{"formula": "Cu2MgSiTe4", "sg": "Pc, no. 7", "xc": "r2SCAN+rVV10", "volume [Å³ per atom]": 27.4}
{"formula": "ScTi4C5", "sg": "I4/m, no. 87", "xc": "r2SCAN", "volume [Å³ per atom]": 10.6}
{"formula": "MgFeAl2Cr2O8", "sg": "Imm2, no. 44", "xc": "r2SCAN", "volume [Å³ per atom]": 9.9}
{"formula": "Sr2La5Th5O18I3", "sg": "Cmcm", "xc": "r2SCAN", "volume [Å³ per atom]": 20.9}
{"formula": "zinc tetracyanonickelate", "sg": "P42/mcm, no. 132", "xc": "r2SCAN", "volume [Å³ per atom]": 17.8}
{"formula": "AgGaOS", "sg": "P21/c, no. 14", "xc": "r2SCAN", "volume [Å³ per atom]": 18.3}
{"formula": "Pt10As3Te17", "sg": "P-1, no. 2", "xc": "r2SCAN", "volume [Å³ per atom]": 24.9}
{"formula": "In4Al4SbAs7", "sg": "P2, no. 3", "xc": "r2SCAN+rVV10", "volume [Å³ per atom]": 25.9}